First-principles data

Ir self-diffusion along the coincidence interface of Ir(111) with Ti-terminated TiN(111), lattices matched 16:13 by surface cells, in-plane rotation 13.9°, TiN lattice strained to fit by 0.8% and 0.8%
functional: RPBE
remark: the same calculation in r2SCAN missed its lab check; an idealized interface
migration barrier of the Ir self-interstitial (along [-101]): 2.42 eV
migration barrier of the Ir self-interstitial (along [1-21]): 2.42 eV